Calculated properties

Crystal  Functional  Remark  Result
Sr(111) on top of TaN-terminated Ta₂N(1̄21̄1) (ε-Fe2N type)  r2SCAN+rVV10  -  work of separation (WoS) 1.72 J m⁻²; interfacial distance 2.78 Å
cubic Pr₂O₃(100) with an orthorhombic GeSe(001) overlayer  r2SCAN+rVV10  -  work of interfacial separation 1.61 J m⁻²; d_min (film–substrate) 1.76 Å; potential step due to the interface dipole 4.79 eV
R-3m Bi2Se3(0001) on Pnnm InS(100)  r2SCAN+rVV10  -  work of interfacial separation 0.126 J m⁻²; d_min (film–substrate) 3.38 Å; potential step due to the interface dipole 0.0367 eV
Fm-3m YP(100) on F-43m SiGe(110)  r2SCAN+rVV10 with HSE06 band edges  this method failed a lab check: a barrier's change between two metals on one substrate  n-type Schottky barrier height 0.736 eV; p-type Schottky barrier height 0.272 eV
cubic PrB₆(111) with a hexagonal Ti(0001) overlayer  r2SCAN+rVV10  -  work of interfacial separation 4.17 J m⁻²; d_min (film–substrate) 2.39 Å; work function of Ti minus that of PrB₆ 0.633 eV
Pm-3m PdCu3(100) on P-421m AgYTe2(001)  r2SCAN+rVV10  this method failed a lab check: work of separation  work of interfacial separation 1.53 J m⁻²
P63/mmc PtSn(10-11) on F-43m ZnTe(100)  r2SCAN+rVV10  this method failed a lab check: work of separation  work of interfacial separation 1.24 J m⁻²
1L-WS₂/Cr(110)  r2SCAN+rVV10 with HSE06 band edges  this method failed a lab check: a barrier's change between two contacts, against spectra  n-type Schottky barrier height 0.838 eV; p-type Schottky barrier height 1.23 eV
P63/mmc BN(0001) on P-1 HfZrO4(101) [baddeleyite (-101)]  r2SCAN+rVV10 with HSE06 band edges  -  band offset VBM(BN) − VBM(HfZrO₄) 1.10 eV; band offset CBM(BN) − CBM(HfZrO₄) 1.25 eV
HfO₂(110) (Pca2₁) on a cubic Rb₂SnCl₆(110) substrate, fit 2  r2SCAN+rVV10 with HSE06 band edges  -  band offset VBM(HfO₂) − VBM(Rb₂SnCl₆) 1.10 eV; band offset CBM(HfO₂) − CBM(Rb₂SnCl₆) 3.37 eV
hexagonal Tm(101̄1) with a hexagonal VB₂(101̄1) overlayer  r2SCAN+rVV10  -  work of interfacial separation 3.50 J m⁻²; d_min (film–substrate) 2.48 Å; work function of VB₂ minus that of Tm 1.40 eV
cubic NaCl(110) with an orthorhombic GdScO₃(100) overlayer  r2SCAN+rVV10  -  work of interfacial separation 0.943 J m⁻²; d_min (film–substrate) 2.16 Å; potential step due to the interface dipole 0.914 eV